DFT results

When the intermetallic Fe$_3$Co(001) surface [P4/mmm, tetragonal] (terminated by FeCo over 2 Fe and, on the other side, terminated by 2 Fe over FeCo) is calculated with DFT (r2SCAN), the surface energy averaged over both terminations is 2.76 J m⁻² and the average isotropic surface stress (positive = tensile) is 2.5 N/m. We ran r2SCAN+rVV10 on the (001) surface of Ba2ZnSe3 [Pnma] (ending in Ba over Se and, on the other side, ending in Zn over Se) and found that its surface energy averaged over both terminations is 0.56 J m⁻², its position of filled surface states above the valence band edge is 0.14 eV and its average isotropic surface stress (positive = tensile) is 0.5 N/m. When a (01-11) slab of Ba$_3$Zr$_2$TiO$_9$ (barium zirconium titanium oxide) [P-3m1, trigonal] (terminated by Ba$_3$O$_3$ over Zr$_2$TiO$_6$ and, on the other side, terminated by Zr$_2$TiO$_6$ over Ba$_3$O$_3$) is calculated with DFT (r2SCAN), the surface energy averaged over both terminations is 1.15 J m⁻², the position of filled surface states above the valence band edge is 0.95 eV and the average isotropic surface stress (positive = tensile) is 2.0 N/m. When the (111) surface of Cu7Ge [Fm-3m] (ending in Cu3Ge over 4 Cu and, on the other side, ending in 4 Cu over Cu3Ge) is calculated with DFT (r2SCAN), the surface energy averaged over both terminations is 1.30 J m⁻² and the average isotropic surface stress (positive = tensile) is 2.5 N/m. We ran r2SCAN+rVV10 on the (110) surface of Cu2InGaTe4 [I-42m] (ending in half a plane of Te over 2 Cu and, on the other side, ending in half a plane of Te over InGaTe2) and found that its surface energy averaged over both terminations is 0.69 J m⁻² and its average isotropic surface stress (positive = tensile) is 0.6 N/m. When a (510) slab of CuTi$_2$O$_5$ (copper titanium oxide) [C2/c, monoclinic] (terminated by 3 O (out of Ti$_2$O$_4$) over 2 Cu, O, Ti$_2$O$_2$ (out of Ti$_2$O$_4$) and Ti$_2$O$_4$ and, on the other side, terminated by 2 O (out of Ti$_2$O$_4$) over O, Ti$_2$O (out of Ti$_2$O$_4$) and Ti$_2$O$_4$) is calculated with DFT (r2SCAN), the surface energy averaged over both terminations is 0.96 J m⁻², the bulk CBM minus lowest unoccupied surface-state energy is 0.42 eV and the average isotropic surface stress (positive = tensile) is 1.5 N/m. When a (001) slab of Sc$_3$Ge$_7$ (scandium germanide) [Cmmm, orthorhombic] (terminated by Sc$_2$Ge$_3$ over ScGe$_4$ and, on the other side, terminated by ScGe$_4$ over Sc$_2$Ge$_3$) is calculated with DFT (r2SCAN), the surface energy averaged over both terminations is 1.08 J m⁻² and the average isotropic surface stress (positive = tensile) is 1.3 N/m. We ran DFT (r2SCAN) on the intermetallic Ti$_6$Pt$_7$Al$_{16}$(100) surface [Fm-3m, cubic] (terminated by 4 Al over Ti and, on the other side, terminated by 4 Al over Ti$_4$Pt$_3$) and found that its surface energy averaged over both terminations is 1.98 J m⁻² and its average isotropic surface stress (positive = tensile) is 1.0 N/m.